compound & case & functional & remark & thermochemical threshold energy at 0 K [eV] \\
\hline
gas-phase ion-pair formation e⁻ + SnH2(py) → SnH2⁻ + pyridine⁺ + e⁻ & py: pyridine & CCSD(T)//ωB97X-D3(BJ) & not checked against measurements & 8.97 \\
gas-phase dissociative ionization e⁻ + GeCp(OH) → Ge(OH) + Cp⁺ + 2 e⁻ & - & B2GP-PLYP-D3(BJ)//ωB97X-D3(BJ) & not checked against measurements & 11.11 \\
the gas-phase dissociative electron attachment e⁻ + AlH2I → AlH2 + I⁻ & - & B2GP-PLYP-D3(BJ)//ωB97X-D3(BJ) & not checked against measurements & 0.69 \\
electron ionization of gaseous Mo(CO)$_{2}$ with neutral loss of Mo(CO) to leave CO⁺ and 2 free electrons & - & B2GP-PLYP-D3(BJ)//ωB97X-D3(BJ) & not checked against measurements; a ground state's spin is unsure & 16.18 \\
gas-phase dissociative ionization e⁻ + Zr(NMe2)2(OH)2 → Zr(NMe2)2(OH) + OH⁺ + 2 e⁻ & - & ωB97M-V//ωB97X-D3(BJ) & not checked against measurements & 18.42 \\
gas-phase dissociative electron attachment e⁻ + AlH(iPr) → Al(iPr) + H⁻ & - & B2GP-PLYP-D3(BJ)//ωB97X-D3(BJ) & not checked against measurements & 1.46 \\
gas-phase negative ion formation via e⁻ + SiF(NH$_{2}$)$_{3}$ → Si(NH$_{2}$)$_{3}$⁻ + F & - & PBE0-D3(BJ)//ωB97X-D3(BJ) & not checked against measurements & 6.17 \\
gas-phase dissociative electron attachment e⁻ + Si(NH2)(NMe2)2 → Si(NH2)(NMe2) + NMe2⁻ & - & r2SCAN-D4//ωB97X-D3(BJ) & not checked against measurements & 1.48 \\